compound	space group	method	calculated bandgap [eV]
orthorhombic CsPtNpO6	Imma	HSE06	0.00
monoclinic CaPb2As2O6	C2/m	HSE06	2.86
rhombohedral SrHfP2	R-3m	r²SCAN	0.00
Ag3CmF7	Cm	HSE06	0.20
tetragonal BaYNiO4	I4mm	HSE06	0.00
Ba3U4N9	R-3m	HSE06	0.93
orthorhombic KScP2S6	Fdd2	HSE06	3.78
hexagonal ScZr8	P6/mmm	r²SCAN	0.00
rhombohedral KGdNb6Cl18	R3	r²SCAN+rVV10	1.19
triclinic C15H14ClCuN3O6	P-1	r²SCAN+rVV10	1.40
Rb2MgNiH6	P-3m1	HSE06	2.77
rhombohedral CeZnPO	R-3m	GW (G₀W₀@HSE06)	1.69